Simulation summary

LiIn5S4Se4 [P-42m], -1% uniaxial strain along [110] by DFT-LDA → computed lowest direct bandgap 0.999 eV